Calculated properties

With r2SCAN+rVV10, we obtain for ordered MoTe0.5Se1.5 (P-6m2) (at 600 K) a 50% thermal conductivity accumulation frequency at 100 nm grain size of 78 cm^-1 and a 90% thermal conductivity accumulation frequency at 100 nm grain size of 131 cm^-1.
Calculations on CuGaAlO4 (P4_122) (at 300 K) with r²SCAN yield a 50% thermal conductivity accumulation frequency at 100 nm grain size of 97 cm^-1 and a 90% thermal conductivity accumulation frequency at 100 nm grain size of 197 cm^-1.
Calculations on hexagonal MnInO3 (P6_3cm) (at 600 K) with r2SCAN+U yield a 50% thermal conductivity accumulation frequency at 100 nm grain size of 82 cm^-1 and a 90% thermal conductivity accumulation frequency at 100 nm grain size of 339 cm^-1.
With r2SCAN+rVV10, we obtain for BaIn2Te4 (Cccm) (at 600 K) a 50% thermal conductivity accumulation frequency at 100 nm grain size of 30 cm^-1 and a 90% thermal conductivity accumulation frequency at 100 nm grain size of 77 cm^-1.
With r2SCAN+U, we obtain for calcite-type FeBO3 (at 300 K) a 50% thermal conductivity accumulation frequency at 100 nm grain size of 152 cm^-1 and a 90% thermal conductivity accumulation frequency at 100 nm grain size of 296 cm^-1.
Calculations on Al3AsSe3 (Cm) (at 600 K) with r2SCAN+rVV10 yield a 50% thermal conductivity accumulation frequency at 100 nm grain size of 68 cm^-1 and a 90% thermal conductivity accumulation frequency at 100 nm grain size of 127 cm^-1.
Calculations on Ca2MgF6 (P4_2/mnm) (at 600 K) with r²SCAN yield a 50% thermal conductivity accumulation frequency at 100 nm grain size of 88 cm^-1 and a 90% thermal conductivity accumulation frequency at 100 nm grain size of 275 cm^-1.
Calculations on C-type Er2Si2O7 (at 600 K) with r²SCAN yield a 50% thermal conductivity accumulation frequency at 100 nm grain size of 77 cm^-1 and a 90% thermal conductivity accumulation frequency at 100 nm grain size of 412 cm^-1.